r2SCAN gives hafnium dioxide (space group P2$_1$/c) (baddeleyite cell with a < b < c and monoclinic angle 100°, strained equibiaxially in tension in (100), out-of-plane dimension free to relax) an in-plane normal stress (along [010], at the highest stress, positive in tension) of 16.5 GPa, an in-plane normal stress (perpendicular to [010] in the plane, at the highest stress, positive in tension) of 14.9 GPa, a shortest Hf-O distance (among the unstrained crystal's neighbours, at the highest stress) of 2.05 Å, a longest Hf-O distance (among the unstrained crystal's neighbours, at the highest stress) of 2.51 Å, a shortest O-O distance (among the unstrained crystal's neighbours, at the highest stress) of 2.49 Å and a longest O-O distance (among the unstrained crystal's neighbours, at the highest stress) of 2.62 Å.